Computed values

Crystal, System, Theory, Remark, "Ir 4f7/2 binding energy (referenced to the Fermi level, calibrated to one measured line) [eV]", Ir 4f7/2 relative binding energy (substrate line set to zero) [eV]
"O-covered Ir(111) (0.25 ML, fcc sites, 2×2)", "surface Ir atom (bonded to O and 9 Ir, and to C of the adsorbate; 1.1 Å below the adsorbate-free surface's top heavy atom) beside intact adsorbed Co(CO)3(NO), adsorption density 0.98 nm⁻²", PBEsol ΔSCF on r²SCAN+rVV10 geometries, "its lab check passed, but had no case like this; partly dissociated, with a bond stretched by over 18%; at best metastable, as a reacted form is lower", 60.82, 0.02